First-principles data

## In6NP2As3 (space group #1), point defect Sn(As) (site 1 of 3), substitution level 1/12
PET-OMAD-S (machine-learned potential) results
substitution energy: 1.58 eV

## RbBaBr3 (space group #59), point defect Ca(Rb), substitution level 1/6
r²SCAN results
substitution energy: 1.06 eV

## 6H-SiC (space group P63mc), Li substituting for Si (site 1 of 3), 1 in 24
PET-OMat-S (machine-learned potential) results
substitution energy: 4.95 eV

## RbZnInAs2 (space group C2/m), Cu substituting for Zn, 1 in 6
N12 results
remark: doubtful: it includes the strain energy of another functional's geometry
substitution energy: 0.59 eV